- Ca2Ga2SiO6(OH)2 (I-42m): r2SCAN meta-GGA bulk over shear modulus 2.19, longitudinal sound speed 6.61 km/s, transverse sound speed 3.52 km/s, mean sound speed 3.93 km/s, Debye temperature 513 K, minimum lattice thermal conductivity 1.5 W/(m K)